Simulation summary

According to HSE06 on r2SCAN geometries, an O atom (bonded to 3 Ga; 2.45 Å from the defect) at an O vacancy with one H 4.0 Å away (charge +1; as H on metal; the missing O was bonded to 3 Ga; the metals nearest to the vacant site are Ga at 1.7 Å, Ga at 2.1 Å, Ga at 2.4 Å, Ga at 3.0 Å and Ga at 3.4 Å) in amorphous gallium-zinc oxide (5:1 Ga:Zn) (remark: such values missed their lab check; a learned potential made the glass; includes a lasting rearrangement of the glass) has a NQCC C_Q for ¹⁷O of 5.19 MHz. According to r2SCAN, an O atom (bonded to 4 In at 2.17 to 2.22 Å) in amorphous In-Ga oxide (In:Ga = 2:1) (defect-free, quenched sample 5) (remark: such values missed their lab check; a learned potential made the glass; the sign means little, as η is near 1) has a NQCC C_Q for ¹⁷O of -1.12 MHz and a η (EFG) of 0.98. At the r2SCAN level, an O atom (bonded to 4 In; 3.50 Å from the defect) at interstitial H (charge -1; as a hydroxyl; nearest metals In at 2.4 Å, In at 2.5 Å, In at 2.6 Å, Zn at 2.6 Å and In at 2.9 Å) in amorphous indium-zinc oxide (2:1 In:Zn) (remark: such values missed their lab check; a learned potential made the glass; the structure isn't a minimum in HSE06; it may ionize in a larger cell; metals trap two of the electrons, and in HSE06 such forms are almost never as stable as charge +1; includes a lasting rearrangement of the glass) shows a NQCC C_Q for ¹⁷O of -2.84 MHz and a η (EFG) of 0.67. At the HSE06 on r2SCAN geometries level, an O atom (bonded to 3 Ga; 2.22 Å from the defect) at an O vacancy with one H 2.6 Å away (charge -1; as H on metal; the missing O was bonded to 3 Ga; the metals nearest to the vacant site are Ga at 1.4 Å, Ga at 1.6 Å, Ga at 2.2 Å, Ga at 3.4 Å and Zn at 3.4 Å) in amorphous gallium-zinc oxide (2:1 Ga:Zn) (remark: such values missed their lab check; a learned potential made the glass; metals trap two of the electrons) shows a NQCC C_Q for ¹⁷O of 6.39 MHz.